Crystal & Space group & Theory & Bulk modulus [GPa] \\
\hline
Na$_2$BiSbO$_4$ & C2 & MACE-MPA-0+D3(BJ) (machine-learned potential) & 48 \\